First-principles data

ordered K1.5Rb0.5Se0.5Te0.5 (R3m)
functional: DFT-HSE06
remark: doubtful: it includes the strain energy of another functional's geometry
mixing enthalpy with respect to R-3m Rb4SeTe and R-3m K4SeTe: 0.756 meV atom⁻¹